DFT results

We ran PBE+D3(BJ) on Bi3SbTe6 [P1] and found that its unit-cell parameter a is 4.354 Å, its lattice constant b is 7.549 Å and its lattice constant c is 10.43 Å.
When Fe5Co2Pd3 [P4/mmm] is calculated with GGA-PBE, the unit-cell parameter a is 2.738 Å, the lattice constant c is 17.27 Å, the D_calc is 9.189 g cm⁻³, the nearest-neighbor distance averaged over all atoms is 2.550 Å and the average distance from Co to its 12 nearest neighbors is 2.552 Å.